r2SCAN+U run on LaCuO3 (space group Cmme, #67) finished: magnetic moment = 0.0 Bohr magnetons per atom
r2SCAN+U run on WO3 (space group Cc, #9) finished: magnetic moment = 0.0 Bohr magnetons per atom
HSE06 run on SnTa2O6 (space group Pbcn, #60) finished: magnetic moment = 0.0 Bohr magnetons per atom
r2SCAN run on CrFe3Si4 (space group R3, #146) (remark: the magnetic order is undecided) finished: magnetic moment = 0.0 Bohr magnetons per atom